DFT results

At the rVV10 level, Ge₂V₂Te₅ (space group #164) shows a lowest optical phonon frequency at Γ (imaginary shown as negative) of -44.04 cm-1. At the r2SCAN+rVV10 level, Bi₅Sb₃Se₁₂ (space group #6) (remark: doubtful: it includes the strain energy of another functional's geometry) shows a formation energy per atom of -0.4 eV atom⁻¹. At the r2SCAN meta-GGA level, α-vanadia (space group #59) shows a hole effective mass (harmonic mean over directions) of 2.533 m0. At the DFT (PBE) level, Au7Ag (space group Pmmm) (+1.5% uniaxial strain along [001]) shows a volume per atom of 18 Å³/atom. At the PBE+SOC level, rock-salt hafnium monocarbide (space group #225) (under uniaxial strain of -2% in the [001] direction) shows an electronic density of states near the Fermi level (within about 0.2 eV) of 0.129 states/eV per atom. According to DFT (PBEsol), HfMoN (space group Pmn21) has a formation energy per atom of -1.0 eV atom⁻¹. According to PET-MAD-S 1.6 (machine-learned potential), C₅Si₁₁ (space group #6) has a volume per atom of 14 Å³/atom. According to DFT (PBEsol), Sn₂CGe (space group #115) has an electronic density of states near the Fermi level (within about 0.2 eV) of 0.183 states/eV per atom and an average Fermi velocity of 3.887 10⁵ m/s.